Calculated properties

Formula  Space group  Functional  Hyperbolic bandwidth [eV]  Mean ε2 over 800–2500 nm (interband only, no Drude term)
Hf2Cu  C2/m  r²SCAN  0.00  40
Ni3AgZn4  No. 166  r²SCAN  0.00  14